Computed values

With DFT (LDA), we obtain for CoPd3 (R-3m) a net moment of 0.71 μB per atom. In experiments on CoPd3 (phase not stated), the saturation moment per atom is 0.85 μB (extrapolated to 0 K and infinite field, magnetic induction).